First-principles data

Compound & Symmetry & Functional & Crystallographic density Dx [g cm⁻³] & Energy relative to competing phases [meV/atom] & Cohesive energy (E_coh) [eV/atom] & Fermi-level density of states [per eV per atom] \\
\hline
ScTa4Ge3 & I4/mcm, #140 & r2SCAN meta-GGA & 12.15 & 106 & 6.37 & 0.50 \\